Formula, Symmetry, System, Theory, Defect formation energy [eV]
Ag₂CdSnSeS₃, Cm, "neutral vacancy on the selenium sublattice (V_Se), Se-rich", r²SCAN+rVV10, 1.62
Zn₂BeO₃, Imm2, "neutral vacancy on the zinc sublattice (V_Zn), Zn-rich", r²SCAN+rVV10, 6.03
CuZn₂GaS₄, I-42m, "neutral vacancy on the copper sublattice (V_Cu), Cu-rich", r2SCAN meta-GGA, 0.94
Ruddlesden-Popper Sr₂HfO₄, -, "neutral vacancy on the oxygen sublattice (V_O), O-rich", r2SCAN meta-GGA, 6.38
CaIrZn3, P4/nmm, "neutral Ca vacancy, Ca-rich", r2SCAN meta-GGA, 3.25
wolframite NiWO₄, -, "neutral vacancy on the nickel sublattice (V_Ni), Ni-rich", r²SCAN+U, 5.55
FeCo4Al3, P4/mmm, "neutral Co vacancy, Co-rich", r2SCAN meta-GGA, 1.33
Ni₅ZrO₄(BO₃)₂, Pnma, "neutral vacancy on the oxygen sublattice (V_O), O-rich", r²SCAN+U, 5.37
Hf₂Nb₂C₃, C2/m, "neutral vacancy on the carbon sublattice (V_C), C-rich", r2SCAN meta-GGA, 2.17
BiPtS, P213, "neutral Pt vacancy, Pt-rich", r2SCAN meta-GGA, 0.29
Sn₃SbSe₆, P2₁/m, "neutral vacancy on the selenium sublattice (V_Se), Se-rich", r²SCAN+rVV10, 0.54
MgFe2O4, Fd-3m, "neutral O vacancy, O-rich", r²SCAN+U, 4.72
Sc₃IrO₆, R-3, "neutral vacancy on the oxygen sublattice (V_O), O-rich", r2SCAN meta-GGA, 4.35
orthorhombic NdFeO₃, -, "neutral vacancy on the iron sublattice (V_Fe), Fe-rich", r²SCAN+U, 6.54
Ag₃Sn₃Ge₂P₆, I-43m, "neutral vacancy on the silver sublattice (V_Ag), Ag-rich", r2SCAN meta-GGA, 1.39
LiCo₂Ni₅, P4/mmm, "neutral vacancy on the nickel sublattice (V_Ni), Ni-rich", r2SCAN meta-GGA, 1.41
NaZr₂S₄, R-3m, "neutral vacancy on the sulfur sublattice (V_S), S-rich", r2SCAN meta-GGA, 4.05
distorted infinite-layer CaFeO₂, -, "neutral vacancy on the iron sublattice (V_Fe), Fe-rich", r²SCAN+U, 2.81
AuBi₂, Pa-3, "neutral vacancy on the bismuth sublattice (V_Bi), Bi-rich", r2SCAN meta-GGA, 1.01
CaMg₂N₂, P-3m1, "neutral vacancy on the calcium sublattice (V_Ca), Ca-rich", r2SCAN meta-GGA, 5.40
Li₂Pt, P6/mmm, "neutral vacancy on the platinum sublattice (V_Pt), Pt-rich", r2SCAN meta-GGA, 2.37
ilmenite CdTiO3, R-3, "neutral Ti vacancy, Ti-rich", r2SCAN meta-GGA, 13.84
Y₄CuTe₃, Cmmm, "neutral vacancy on the copper sublattice (V_Cu), Cu-rich", r²SCAN+rVV10, 0.74
Bi₄ZnO₉, P2/c, "neutral vacancy on the oxygen sublattice (V_O), O-rich", r2SCAN meta-GGA, 0.76